| Crystal | Space group | Case | Method | Remark | Result |
|---|---|---|---|---|---|
| zirconium tantalum carbide (ZrTa4C5) | I4/m | v_Ta^0, supercell of 30 atoms | PBEsol | - | density of states within about 0.4 eV of the Fermi energy 0.255 states/eV per atom |
| WRu | R-3m | (11-20) surface, 6.9 Å film | PBEsol | doubtful | density of states within about 0.2 eV of the Fermi energy 1.017 states/eV per atom |
| B3N2P | - | free-standing 2D crystal | PBEsol | - | valence band maximum below the vacuum level 4.71 eV |
| sodium gallium selenide (NaGaSe2) | I4/mcm | (101) face, 9.9 Å thick layer | PBE0@PBE | - | theoretical band-gap energy 3.50 eV |
| TiVGe2Si2 | F222 | (110) surface, 8.2 Å film | r2SCAN | - | surface formation energy 2.06 J m⁻² |
| sodium tantalum oxide (NaTaO3) | R-3 | - | PBE | - | G_H 38.69 GPa; E_Hill 99.86 GPa; C11 206.9 GPa; C12 99.05 GPa; C13 25.59 GPa; C33 92.13 GPa |
| lithium niobium bismuth oxide (Li2NbBiO6) | R-3 | (11-20) face, 5.3 Å thick layer | LDA | - | electron affinity χ 5.98 eV |
| GaInSSe | P-6m2 | v_S^0, supercell of 32 atoms | PBE+D3(BJ) | - | theoretical largest E_g near the Fermi energy 0.308 eV; theoretical HOMO-LUMO gap 0.288 eV |